Computed values

Hg₄ZnSeTe₄ [I4̄], Ga atom occupying a Hg lattice site (Ga_Hg), 1 in 12
functional: HSE06
theoretical largest energy gap near the Fermi level: 0.225 eV
theoretical electronic gap between occupied and empty levels: 0.000 eV